Compound  Space group  Case  Functional  Remark  Result
TaTi  P-3m1, no. 164  2/2 SL  vdW-DF-C09  -  V/N 17.4 Å^3/atom
RbGaS2  Ama2  -  GGA-PBEsol  -  E_f -1.02 eV/atom
Pt2InGaSi2  P21/m, no. 11  2/2 SL  GGA-PBEsol  -  E_f -0.54 eV/atom
ScCoB2  Amm2, no. 38  -  r²SCAN  doubtful: it relaxed to a cell whose proportions differ from the given one's by over 8%  E_f -0.31 eV/atom